DFT results

According to DFT (r2SCAN), an O atom (bonded to 1 In and 2 Ga; 3.15 Å from the defect) at an O vacancy (charge +2; the missing O was bonded to 2 In and 1 Ga; nearest metals Ga at 1.9 Å, In at 2.5 Å, In at 2.8 Å, In at 3.2 Å and In at 3.6 Å) in a-InGaO (In:Ga = 2:1) (remark: not checked against measurements; a learned potential made the glass; includes a lasting rearrangement of the glass; without the cell's charged background, about 0.2 eV higher per unit of positive charge; with the core hole its sign may differ) has an O 1s binding energy shift in the initial-state approximation, relative to the O mean in the pristine film of 0.05 eV and an initial-state O 1s core-level binding energy shift relative to the same atom in the defect-free structure of -0.15 eV.
According to DFT (r2SCAN), an O atom (bonded to 2 Ga and 1 Zn; 2.77 Å from the defect) at interstitial H (charge -1; as H on metal; nearest metals Zn at 1.7 Å, Zn at 1.7 Å, Ga at 2.6 Å, Ga at 3.0 Å and Zn at 3.4 Å) in a-GaZnO (Ga:Zn = 1:1) (remark: not checked against measurements; a learned potential made the glass; the structure isn't a minimum in HSE06; usually not the lowest form at this charge; without the cell's charged background, about 0.2 eV higher per unit of positive charge; with the core hole its sign may differ) has an O 1s binding energy shift in the initial-state approximation, relative to the O mean in the pristine film of 0.23 eV and an initial-state O 1s core-level binding energy shift relative to the same atom in the defect-free structure of 0.02 eV.
According to DFT (r2SCAN), an O atom (bonded to 2 Ga and 2 Zn; 2.88 Å from the defect) at an O vacancy holding one H (charge +1; as H on metal; the missing O was bonded to 1 In, 1 Ga and 1 Zn; nearest metals Ga at 1.9 Å, Zn at 2.2 Å, Zn at 2.7 Å, In at 3.0 Å and Ga at 3.7 Å) in amorphous In-Ga-Zn oxide (In:Ga:Zn = 2:1:2) (remark: not checked against measurements; a learned potential made the glass; without the cell's charged background, about 0.2 eV higher per unit of positive charge; with the core hole its sign may differ) has an O 1s binding energy shift in the initial-state approximation, relative to the O mean in the pristine film of 0.28 eV and an initial-state O 1s core-level binding energy shift relative to the same atom in the defect-free structure of 0.13 eV.
According to DFT (r2SCAN), an O atom (bonded to 2 Ga and 1 Zn; 3.46 Å from the defect) at an O vacancy (charge +2; the missing O was bonded to 1 In, 1 Ga and 2 Zn; nearest metals Zn at 1.5 Å, Ga at 2.3 Å, In at 2.4 Å, Ga at 3.2 Å and Zn at 3.3 Å) in reduced-density amorphous InGaZnO4 (ρ = 5.53 g cm⁻³) (remark: not checked against measurements; a learned potential made the glass; without the cell's charged background, about 0.2 eV higher per unit of positive charge; with the core hole its sign may differ) has an O 1s binding energy shift in the initial-state approximation, relative to the O mean in the pristine film of -0.09 eV and an initial-state O 1s core-level binding energy shift relative to the same atom in the defect-free structure of -0.18 eV.